Calculated properties

bare (111) surface of cubic bixbyite In₂O₃, surface In atom (bonded to 5 O, and to Cl of the adsorbate; 0.8 Å below the adsorbate-free surface's top heavy atom) beside reacted HfCl4 (split into Cl3Hf (on In and O) and Cl (on In)), θ = 0.56 nm⁻² by r2SCAN ΔSCF on r2SCAN+rVV10 geometries (remark: its lab check passed, but had no case like this; other products may be lower) => In 3d5/2 binding energy shift relative to the substrate peak -0.08 eV, initial-state component of the In 3d5/2 binding energy shift with respect to the substrate line -0.19 eV, final-state (screening) contribution to the In 3d5/2 binding energy shift from the substrate line 0.11 eV